Simulation summary

At the r2SCAN meta-GGA level, heavily I-doped ZnO (P6₃mc) at a doping level of 5.9×10²⁰ cm⁻³ (1.39% of O replaced) (regularly spaced neutral dopants, constrained to the pristine r2SCAN cell, no SO coupling) (remark: the same calculation in HSE06 missed its lab check) shows a c-axis electron conductivity mass of the pristine host under equivalent rigid-band n-type doping of 0.385 m₀ and an optical mass tensor component normal to c for undoped host bands rigidly filled to the same electron density of 0.401 m₀. According to r2SCAN meta-GGA, substitutionally In-doped Zn2SnO4 (P4122) (12.5% of Zn sites, 3.1×10²¹ cm⁻³) (ordered array of neutral impurities, 4 nearest-neighbor O, pure host's r2SCAN lattice, local symmetry 2, spin-orbit coupling neglected) (remark: the same calculation in HSE06 missed its lab check; another form is close in energy, and other methods may prefer it) has a c-axis electron conductivity mass of the pristine host under equivalent rigid-band n-type doping of 0.580 m₀ and an optical mass tensor component normal to c for undoped host bands rigidly filled to the same electron density of 0.596 m₀. According to TASK on r2SCAN+rVV10 geometries, HfS2 (P-3m1) with N replacing 5.56% of the S atoms, i.e. 1.7×10²¹ N atoms per cm³ (neutral dopants periodically arranged in the layered bulk, cell fixed to the undoped r2SCAN+rVV10 one, spin-orbit interaction omitted) (remark: the same calculation in HSE06 missed its lab check) has a hole optical effective mass along c from the rigid bands of the pristine host at equal carrier density of 0.657 m₀ and a conductivity effective mass perpendicular to c for the undoped host with rigid bands at the same hole concentration of 1.23 m₀. According to TASK on r2SCAN geometries, heavily Si-doped InN (P6₃mc) at a doping level of 8.9×10²⁰ cm⁻³ (2.78% of In replaced) (regularly spaced neutral dopants, constrained to the pristine r2SCAN cell, no SO coupling) (remark: the same calculation in HSE06 missed its lab check) has a c-axis electron conductivity mass of the pristine host under equivalent rigid-band n-type doping of 0.367 m₀ and an optical mass tensor component normal to c for undoped host bands rigidly filled to the same electron density of 0.403 m₀. According to TASK on r2SCAN+rVV10 geometries, 2H-MoTe2 (P63/mmc) with Sb on 2.08% of the Te sites (5.4×10²⁰ cm⁻³) (bulk layered crystal, periodic array of neutral dopants, at the undoped r2SCAN+rVV10 lattice, no spin-orbit coupling) (remark: the same calculation in HSE06 missed its lab check) has a hole optical effective mass along c from the rigid bands of the pristine host at equal carrier density of 2.01 m₀ and a conductivity effective mass perpendicular to c for the undoped host with rigid bands at the same hole concentration of 0.926 m₀. At the TASK on r2SCAN geometries level, substitutionally Ce-doped Zn2SnO4 (P4122) (12.5% of Zn sites, 3.1×10²¹ cm⁻³) (neutral dopants periodically arranged on sites with 4-fold oxygen coordination, undoped lattice constants from r2SCAN, SOC omitted) (remark: the same calculation in HSE06 missed its lab check) shows a c-axis electron conductivity mass of the pristine host under equivalent rigid-band n-type doping of 0.599 m₀ and an optical mass tensor component normal to c for undoped host bands rigidly filled to the same electron density of 0.630 m₀. According to HSE06 on r2SCAN geometries, heavily Sn-doped InN (P6₃mc) at a doping level of 8.9×10²⁰ cm⁻³ (2.78% of In replaced) (regularly spaced neutral dopants, constrained to the pristine r2SCAN cell, no SO coupling) (remark: this method missed its lab check) has a c-axis electron conductivity mass of the pristine host under equivalent rigid-band n-type doping of 0.361 m₀ and an optical mass tensor component normal to c for undoped host bands rigidly filled to the same electron density of 0.396 m₀. According to LAK on r2SCAN geometries, anatase TiO2 (I41/amd) with H/(H+O) = 0.781% (4.6×10²⁰ cm⁻³) (regularly spaced neutral dopants, constrained to the pristine r2SCAN cell, no SO coupling) (remark: the same calculation in HSE06 missed its lab check) has a c-axis electron conductivity mass of the pristine host under equivalent rigid-band n-type doping of 5.13 m₀ and an optical mass tensor component normal to c for undoped host bands rigidly filled to the same electron density of 0.563 m₀. According to TASK on r2SCAN geometries, InGaZnO4:Zr (R3m) at a doping concentration of 4.9×10²⁰ cm⁻³ (4% of In replaced) (host crystal with unmixed Ga and Zn layers at its undoped r2SCAN lattice constants, regularly spaced neutral dopants, without spin-orbit effects) (remark: the same calculation in HSE06 missed its lab check) has a c-axis electron conductivity mass of the pristine host under equivalent rigid-band n-type doping of 0.376 m₀ and an optical mass tensor component normal to c for undoped host bands rigidly filled to the same electron density of 0.366 m₀. According to LAK on r2SCAN geometries, wurtzite CdSe (P63mc) with Ga on 2.78% of the Cd sites (4.9×10²⁰ cm⁻³) (periodic array of neutral dopants, at the undoped r2SCAN+rVV10 lattice, no spin-orbit coupling) (remark: the same calculation in HSE06 missed its lab check) has a c-axis electron conductivity mass of the pristine host under equivalent rigid-band n-type doping of 0.317 m₀ and an optical mass tensor component normal to c for undoped host bands rigidly filled to the same electron density of 0.349 m₀. At the r2SCAN meta-GGA level, α-Ga2O3 (R-3c) containing 1.3×10²¹ cm⁻³ substitutional Ce on Ga sites (3.12% site fraction) (regularly spaced neutral dopants, constrained to the pristine r2SCAN cell, no SO coupling) (remark: the same calculation in HSE06 missed its lab check; dopant states pin the Fermi level, so the carrier count is an estimate) shows a c-axis electron conductivity mass of the pristine host under equivalent rigid-band n-type doping of 0.332 m₀ and an optical mass tensor component normal to c for undoped host bands rigidly filled to the same electron density of 0.320 m₀. According to HSE06 on r2SCAN+rVV10 geometries, Mo-site-doped 2H-MoS2 (P63/mmc) with an atomic ratio Nb/(Mo + Nb) of 3.12% (5.8×10²⁰ cm⁻³) (neutral dopants periodically arranged in the layered bulk, cell fixed to the undoped r2SCAN+rVV10 one, spin-orbit interaction omitted) (remark: this method missed its lab check) has a hole optical effective mass along c from the rigid bands of the pristine host at equal carrier density of 1.02 m₀ and a conductivity effective mass perpendicular to c for the undoped host with rigid bands at the same hole concentration of 0.711 m₀.